DFT results

zincblende SiGe, point defect Ta_Si, an ordered alloy, charge 0, spin 1/2, about D2d symmetry, nucleus: Ge with 3 Si at 2.39 to 2.40 Å and 1 Ta at 2.53 Å, 2.53 Å from the atom with the most spin, mean of 4 alike by HSE06 (remark: the isotropic part lacks core polarization) -> ⁷³Ge principal hyperfine coupling constant of smallest magnitude 13.7 MHz, ⁷³Ge hyperfine principal value A_2 (ordered by magnitude) 14.2 MHz, principal component of A(⁷³Ge) with the largest absolute value 15.8 MHz
rutile GeO2 (P42/mnm), point defect Ir_Ge, charge +1, spin 1, about D2h symmetry, nucleus: Ge with 6 O at 1.87 to 1.95 Å, 3.47 Å from the atom with the most spin, mean of 4 alike by HSE06 (remark: the isotropic part lacks core polarization) -> ⁷³Ge principal hyperfine coupling constant of smallest magnitude 0.88 MHz, ⁷³Ge hyperfine principal value A_2 (ordered by magnitude) 0.94 MHz, principal component of A(⁷³Ge) with the largest absolute value 0.98 MHz
alpha-Ge, point defect Pt_Ge, at the measured lattice, charge -1, spin 1/2, about Cs symmetry, nucleus: Ge with 1 Pt at 2.39 Å and 3 Ge at 2.44 to 2.49 Å, 2.39 Å from the atom with the most spin, mean of 2 alike by HSE06 (remark: sensitive to the k-mesh; rough, as it's sensitive to the k-mesh; the isotropic part lacks core polarization) -> ⁷³Ge principal hyperfine coupling constant of smallest magnitude -53.0 MHz, ⁷³Ge hyperfine principal value A_2 (ordered by magnitude) -53.8 MHz, principal component of A(⁷³Ge) with the largest absolute value -69.5 MHz